Simulation summary

We ran r2SCAN+D3(BJ)-ATM on Sb_Te (site 4 of 5) in Pt5 S2 Se3 Te5 (P3m1) (1 out of 15) and found that its density of states within about 0.4 eV of the Fermi level is 0.285 states/eV per atom. When Au1 Na2 Rb3 Sb2 (R-3m) is calculated with PBEsol, the elastic constant C13 is 8.79 GPa, the elastic constant C33 is 39.23 GPa, the elastic constant C44 is 8.12 GPa, the Poisson's ratio (Hill average) is 0.263, the longitudinal speed of sound in a polycrystal is 2.704 km/s and the transverse speed of sound in a polycrystal is 1.534 km/s. When Ir1 Nb1(100) (Pmma) (6.8-Å-thick slab) is calculated with r²SCAN, the surface energy is 2.50 J/m2. We ran r2SCAN+SOC on MnReIr8 (P4/m) and found that its density of states within about 0.4 eV of the Fermi level is 0.801 states/eV per atom, its largest spin moment on one atom is 3.609 μB, its largest orbital moment on one atom, in size is 0.078 μB and its energy of mixing from MnIr4 and ReIr4 in the I4/m structure is -1.304 meV/atom. We ran MACE-MPA-0 (machine-learned potential) on ordered MnAs0.5Sb0.5(11-20) (P-6m2) (3.7-Å-thick slab) and found that its surface energy is 0.69 J/m2. We ran TASK on Ac4SiGeI4 (P2/m) (remark: doubtful) and found that its mean electron mass is 0.55 m_e. When Ca_Y in Ga2 Mg3 Pd1 Y3 (P31m) (1 out of 9) is calculated with AM05, the density of states within about 0.4 eV of the Fermi level is 0.754 states/eV per atom. We ran PBEsol on neutral V_Rb in O4 Rb2 Te1 (I4/mmm) (vs. pure elements, 35 atoms/cell) and found that its defect formation energy is 4.18 eV. We ran MACE-MPA-0 (machine-learned potential) on Ba1 Fe1 Si3(100) (I4mm) (10.6-Å-thick slab) and found that its surface energy is 0.86 J/m2. We ran r²SCAN on the (11-20) surface of InGa4AsSb4 (R3m) (4.3 Å film) and found that its mean distance to the nearest neighbour is 2.567 Å, its distance between the film's outermost nuclei is 3.148 Å and its shortest distance between two atoms is 2.400 Å. When MgSb2F8 (C2/m) is calculated with PBEsol+D3(BJ), the mean electron mass is 1.24 m_e. When BaVSn2F8 (P-1) is calculated with SevenNet-l3i5 (machine-learned potential), the lowest optical phonon at the zone centre (negative if imaginary) is 33.68 cm⁻¹. We ran B3PW91 on P_O in cubic perovskite BaZrO3 (x_P = 4.17%) (remark: doubtful) and found that its calculated widest gap near the Fermi level is 1.739 eV and its calculated gap between filled and empty levels is 1.739 eV. Experiment gives undoped BaZrO3 (cubic perovskite, Pm-3m) a band gap of 5.3 eV. We ran HSE06 on P_O (site 1 of 3) in O3 Sr2 Zn1 (Pnma) (1 out of 24) (remark: doubtful: it includes the strain energy of another functional's geometry) and found that its substitution energy is 4.90 eV. We ran PET-OMAD-S (machine-learned potential) on neutral In_Ru (next to 4 In, 6 Ru and 4 Zr) in In1 Ru3 Zr2 (P4/mmm) (vs. pure elements, 24 atoms/cell) and found that its defect formation energy is 1.47 eV. When wolframite-type FeMoO4(001) (4.9-Å-thick slab) is calculated with HSE06, the calculated band gap is 2.41 eV. We ran r²SCAN on neutral Ti_Ta in Al4 Ru1 Ta1 Ti2 (Pmm2) (simulation box of 32 atoms) and found that its mean outward shift of the defect site's first shell of neighbours is -0.010 Å and its largest shift of a host atom is 0.029 Å. We ran SevenNet-l3i5 (machine-learned potential) on Sr3Ga2O6 (I4/mmm) and found that its elastic constant C44 is 53.25 GPa and its Poisson's ratio (Hill average) is 0.300. We ran SOGGA on neutral V_Sb in P1 Sb3 Te4 Y8 (R-3m) (simulation box of 32 atoms) and found that its density of states within about 0.4 eV of the Fermi level is 0.456 states/eV per atom. We ran PBEsol on a (110) film of NbRh2Al (about 8 Å thick) and found that its work function is 4.62 eV. We ran r²SCAN on neutral S_Sn in Cu2 S4 Sn1 Zn1 (P-42c) (simulation box of 32 atoms) and found that its mean outward shift of the defect site's first shell of neighbours is 0.023 Å and its largest shift of a host atom is 0.206 Å. We ran rev-vdW-DF2 on PdSiSe3 (C2/m) and found that its onset of strong absorption (10 per μm) is 1.502 eV, its reflectance at 589 nm is 41.66 %, its refractive index at 589 nm is 4.268, its extinction coefficient at 589 nm is 1.229, its refractive index at 193 nm is 1.892 and its extinction coefficient at 193 nm is 1.869. We ran OFR2 on Pt substituting for Rh in MgScRhZn (F-43m) (1 in 8) (remark: doubtful: it includes the strain energy of another functional's geometry) and found that its substitution energy is -0.97 eV. We ran PBEsol on neutral Xe_i in Be1 I3 Rb1 (C2/m) (vs. pure elements, 30 atoms/cell) and found that its defect formation energy is 0.97 eV.